DFT results

| Compound | Symmetry | System | measured | Functional | Remark | Result |
|---|---|---|---|---|---|---|
| PdSiS3 | C2/m | - | - | DFT (r2SCAN) | - | total magnetic moment per atom 0.00 Bohr magnetons per atom |
| zinc germanate | R-3, #148 | gap: own, wavelength: 589, thickness: 500 | refractive index 1.769 (at 589 nm, middle principal value) | DFT (r2SCAN) | - | computed absorption onset relative to the band gap 0.07 eV; computed Kane energy parameter of the lowest vertical band-to-band transition 0.00 eV; refractive index at a wavelength of 589 nm 1.89; refractive-index anisotropy at 589 nm 0.029 |
| Hf2InNb | Fm-3m, #225 | spin-orbit: if heavy | - | Eliashberg theory (on r2SCAN's linear response, with PBEsol's spin-orbit correction) | - | isotropic Eliashberg Tc (r2SCAN, SOC-corrected where applicable) 0.7 K; superconducting transition temperature from anisotropic Eliashberg theory in r2SCAN, including any correction for spin-orbit coupling 0.7 K; electron-phonon mass enhancement parameter λ 0.48; logarithmic average phonon frequency ω_log 12.2 meV; electronic heat capacity coefficient calculated with r2SCAN, after any correction for spin-orbit interaction 10.94 mJ/(mol K²); defect-free London length λL calculated with r2SCAN, including the spin-orbit correction if any 57 nm |
| orthorhombic TiNiSi | Pnma | (013) surface, no spin | - | DFT (r2SCAN) | - | vacuum work function 4.41 eV |
| Cs2GeTe4 | Pnma, #62 | - | - | HSE06+D3 | - | total magnetic moment per atom 0.00 Bohr magnetons per atom |
| As3SiTi2 | P-4m2, #115 | - | - | linear response in r2SCAN | - | electron-phonon mass enhancement parameter λ 0.43 |
| wurtzite-stannite copper cadmium germanium sulfide | Pmn21, #31 | - | - | Boltzmann equation in r2SCAN+rVV10 | - | wave-like tunneling fraction of the lattice thermal conductivity at room temperature from the Boltzmann transport equation with r2SCAN 2.92 %; r2SCAN+rVV10 anisotropy ratio (max/min) of the lattice thermal conductivity at room temperature 1.37; κ_lat along the lowest-conductivity axis (T = 300 K, r2SCAN+rVV10) 3.59 W m⁻¹ K⁻¹; mean phonon Γ/ω (r2SCAN+vdW, 300 K) 2.3 %; κl,avg (300 K, phonon BTE, r2SCAN) 4.36 W m⁻¹ K⁻¹ |
| Ag3SnTe3 | R-3, #148 | - | - | hybrid DFT (HSE06) | - | cell volume per atom 27.8 Å^3/atom |
| β-bismuth tetratitanate | - | - | Bi2Ti4O11 (C2/c): density 6.1 g/cm³ (single crystal, pycnometric); Bi2Ti4O11 (monoclinic, C2/c): optical gap 3.24 eV (powder, UV-Vis diffuse reflectance) | hybrid DFT (HSE06) | - | computed minimum direct band gap 4.02 eV; computed E_gap with SO coupling 3.43 eV; crystal density 6.33 g/cm^3; energy relative to competing phases 2 meV/atom |
| Hf3NbC2N2 | R-3m | - | - | DFT (r2SCAN) | - | formation energy from the elements -1.44 eV per atom |
| Er2Mg2Rh | I4/mmm, #139 | - | - | DFT (r2SCAN) | - | formation energy from the elements -0.46 eV per atom |
| TaV2 Laves phase | Fd-3m, #227 | - | band gap 0 eV (C-15, a metal, no gap) | DFT (r2SCAN) | - | computed energy band gap 0.00 eV |
| wolframite-type magnesium tungstate | P2/c, #13 | - | - | Boltzmann equation in r2SCAN | - | wave-like tunneling fraction of the lattice thermal conductivity at room temperature from the Boltzmann transport equation with r2SCAN 5.00 %; max/min LTC anisotropy at room temperature (DFT-r2SCAN + BTE) 1.94; 300 K lattice thermal conductivity (LTC) in the lowest-κ direction from r2SCAN Boltzmann transport calculations 5.29 W m⁻¹ K⁻¹; average relative linewidth ⟨Γ/ω⟩ at room temperature from the r2SCAN phonon Boltzmann equation 1.60 %; directionally averaged lattice contribution to the thermal conductivity at room temperature (DFT, r2SCAN) 7.5 W m⁻¹ K⁻¹ |
| indium antimonide | - | temperature: 300 | thermal conductivity 16 W/(m K) (sphalerite, 300 K) | Boltzmann equation in the hybrid HSE06 | - | average lattice thermal conductivity at room temperature (HSE06) 17.11 W m⁻¹ K⁻¹; smallest eigenvalue of κ_lat (HSE06, phonon BTE, T = 300 K) 17.11 W m⁻¹ K⁻¹; max-to-min anisotropy ratio of the phonon thermal conductivity at room temperature from HSE06 BTE calculations 1.00; mean fractional phonon linewidth ⟨Γ/ω⟩ at room temperature from HSE06 0.9 %; relative weight of the Wigner coherence term in κ_lat at room temperature (BTE with the HSE06 hybrid functional) 0.60 % |
| AlCuHg2Se4 | I-42m, #121 | (001) facet | - | r2SCAN+rVV10 | may be polar | surface energy per unit area 1.25 J/m² |
| Zr3Rh | I-42m | (310) surface | - | DFT (r2SCAN) | - | surface energy per unit area 1.77 J/m² |
| AsS5Sc6 | C2/m, #12 | - | - | DFT (r2SCAN) | - | r2SCAN electron-phonon resistivity at room temperature in the lowest-resistivity direction, including any SOC correction 29.75 μΩ·cm |
| BeSe4Zn3 | P-43m, #215 | - | - | DFT (r2SCAN) | - | phononic thermal conductivity κph parallel to the crystallographic a axis at room temperature from the BTE at the r2SCAN level 15.97 W m⁻¹ K⁻¹; b-axis lattice thermal conductivity at room temperature from the Boltzmann transport equation with r2SCAN 15.97 W m⁻¹ K⁻¹; r2SCAN BTE lattice thermal conductivity along c at room temperature 15.97 W m⁻¹ K⁻¹; thermal-conductivity-weighted median phonon mean free path at room temperature from r2SCAN BTE calculations 125.0 nm; isotropic average of the lattice thermal conductivity tensor at room temperature without isotopic disorder (phonon Boltzmann equation, r2SCAN meta-GGA) 17.23 W m⁻¹ K⁻¹; four-phonon (4ph) share of scattering among the phonons responsible for heat transport at room temperature from the Peierls–Boltzmann equation in r2SCAN 13.3 % |
| Mg2Pt9W | P4/mmm, #123 | (113) facet | - | DFT (r2SCAN) | - | surface energy per unit area 1.84 J/m² |
| Cu3O12V4 | Im-3, #204 | - | - | DFT (r2SCAN) | - | average interband ε2 from 800 to 2500 nm 11.7; ⟨σ_abs⟩/V over the 700–1350 nm band for a small sphere in H₂O 7.3 μm² per μm³; ⟨σ_abs⟩/V over the 400–700 nm band for a small sphere in H₂O 16.3 μm² per μm³ |
| CdMg5S6 | C2/m, #12 | - | - | hybrid DFT (HSE06) | - | computed minimum direct band gap 3.07 eV |
| CdCu2S2Se2Si | C2, #5 | - | - | AMSET without the carriers' screening of phonons (r2SCAN's bands fitted to HSE06's, with spin-orbit coupling) | - | AMSET-calculated hole mobility μh at 600 K 13 cm² V⁻¹ s⁻¹; p-type PF_max (AMSET, 600 K) 21.7 μW/(cm K²); S (AMSET, p = 10¹⁹ cm⁻³, T = 600 K) 475 uV/K; p-type zT_max at 600 K for an assumed κ_lat 0.67; μh (AMSET, 600 K, second-best axis) 13 cm² V⁻¹ s⁻¹; hole POP scattering rate at 600 K (undoped crystal) 136.5 per ps |
| Cu2GaInS4 | I-42m, #121 | - | - | DFT (r2SCAN) | - | shear elastic modulus 32 GPa; Young's modulus (Y) 86 GPa |
| Cu2SnY2 | Cmmm, #65 | - | - | MS2 | - | total magnetic moment per atom 0.00 Bohr magnetons per atom |
| zinc-blende BP | F-43m | (211) surface | - | r2SCAN+rVV10 | may be polar | surface energy per unit area 2.67 J/m² |
| defect chalcopyrite zinc thiogallate | I-4, #82 | - | - | Boltzmann equation in the hybrid HSE06 | - | relative weight of the Wigner coherence term in κ_lat at room temperature (BTE with the HSE06 hybrid functional) 0.00 %; max-to-min anisotropy ratio of the phonon thermal conductivity at room temperature from HSE06 BTE calculations 1.37; smallest eigenvalue of κ_lat (HSE06, phonon BTE, T = 300 K) 13.77 W m⁻¹ K⁻¹; average phonon broadening relative to mode frequency at room temperature from the BTE with the HSE06 hybrid functional 0.90 %; average lattice thermal conductivity at room temperature from the Boltzmann transport equation (HSE06) 15.48 W m⁻¹ K⁻¹; orientation-averaged phonon thermal conductivity at room temperature for a crystallite size of 20 nm, calculated with the HSE06 hybrid functional 2.53 W m⁻¹ K⁻¹ |
| S2Sc4Si | C2/m, #12 | - | - | DFT (r2SCAN) | - | shear elastic modulus 48 GPa; Young's modulus (Y) 119 GPa |
| FeMnSi2 | P21, #4 | - | - | DFT (r2SCAN) | - | highest zone-centre vibrational wavenumber excluding the longitudinal-optical (LO) shift 461 cm-1 |
| AsNiTa | Pnma, #62 | - | - | DFT (r2SCAN) | - | ratio of the second-largest to the largest principal plasma energy 0.94; flat-surface solar absorptance 46 %; light transmittance τv of a layer of thickness 10 nm under daylight illumination 25 %; −ε′/ε″ (633 nm) 0.00; optical reflectivity at a wavelength of 633 nm 49 %; reflectance difference between polarizations at 633 nm 5 points |
| CNbV2 | C2/m, #12 | - | - | G₀W₀@r2SCAN | - | τe at 2 eV (G₀W₀) 5.8 fs; G₀W₀ IMFP for 2 eV electrons 1.7 nm; G₀W₀ IMFP for 5 eV electrons 0.5 nm; quasihole lifetime at 2 eV from one-shot GW 4.0 fs; G0W0 hole inelastic mean free path at 2 eV 1.0 nm |
| Mg4SeTe3 | P-4m2, #115 | - | - | hybrid DFT (HSE06) | - | BTE-calculated a-axis lattice thermal conductivity κL at room temperature at the HSE06 level 11.97 W m⁻¹ K⁻¹; BTE-calculated LTC along the b axis at room temperature using HSE06 11.97 W m⁻¹ K⁻¹; lattice thermal conductivity along the c axis at room temperature (BTE, HSE06) 9.97 W m⁻¹ K⁻¹; phonon mean free path at 50% cumulative lattice thermal conductivity at room temperature (BTE, HSE06) 119.6 nm; direction-averaged LTC in the isotopically pure limit at room temperature (phonon BTE at the HSE06 level) 11.86 W m⁻¹ K⁻¹; 4ph share of the total scattering rate of heat-carrying phonons at room temperature (HSE06 phonon BTE) 15.5 % |
| CsO6Se2Y | Pa-3, #205 | temperature: 300, mass of: Cs, mass: 39.1 | - | Boltzmann equation in r2SCAN, with Cs's mass set to 39.1 | - | relative coherence contribution to the lattice thermal conductivity at room temperature (BTE, r2SCAN, one element's mass changed) 30.02 %; r2SCAN BTE 4ph share of heat-carrying phonon scattering at room temperature with mass substitution on one element 16.6 %; phonon mean free path at 50% cumulative lattice thermal conductivity at room temperature (BTE, r2SCAN, one element's mass changed) 13.2 nm; κL along a at room temperature (BTE, r2SCAN, one element's mass modified) 1.01 W m⁻¹ K⁻¹; b-axis lattice thermal conductivity at room temperature (BTE, r2SCAN) with the atomic mass of one element changed 1.01 W m⁻¹ K⁻¹; c-axis lattice thermal conductivity at room temperature from the Boltzmann transport equation in r2SCAN with the atomic mass of one element altered 1.01 W m⁻¹ K⁻¹ |